First-principles data

r²SCAN+D4 run on Ta2O4(TeO3) [C2] finished: cell volume per atom = 13 Å^3/atom
r²SCAN+rVV10 run on NH4GeH2Cl [P-1] finished: mass per unit volume = 2.12 g/cm³, E_hull (compound itself excluded from the hull) = 60 meV/atom, atomization energy per atom = 3.10 eV/atom
r²SCAN run on TiTa4C5 [I4/mmm] finished: planar-surface α_s = 36 %, plasmonic FOM (−Re ε/Im ε) at 633 nm = 0.50, reflectivity R(λ = 633 nm) = 53 %, absolute reflectance anisotropy between polarizations at 633 nm = 5 points, ratio of the two largest principal plasma energies (smaller/larger) = 1, visible light transmittance of a film 10 nm thick = 48 %
a learned potential, quasi-harmonic to first order, on a structure that the potential relaxed and DFT didn't run on Y3Tc [Pnma] finished: direction-averaged linear CTE at room temperature (MLIP) = 8.7 ppm/K, linear thermal expansivity α averaged over 300–1000 K with a machine-learned force field = 8.9 ppm/K, Grüneisen γ (300 K, ML potential) = 1.08, α_V K_T (300 K, ML potential) = 1.62 MPa/K, linear thermal expansion coefficient along the a axis at room temperature from a machine-learning potential = 13.8 ppm/K, b-axis CTE at room temperature (ML potential) = 13.8 ppm/K
HSE06 run on CdSnTeO6 [P312] finished: calculated smallest direct gap = 1.87 eV, mass per unit volume = 7.01 g/cm³, E_hull (compound itself excluded from the hull) = 201 meV/atom
DD-r²SCANH with spin-orbit coupling run on PbHClF2 [P21/m] finished: calculated energy gap = 5.9 eV
r²SCAN run on sodium hexafluoroantimonate (NaSbF6) [P312] finished: calculated energy gap = 6.2 eV
r²SCAN run on Th2Si(P2O7)3 [P-1] finished: net magnetic moment μ = 0.0 μB/atom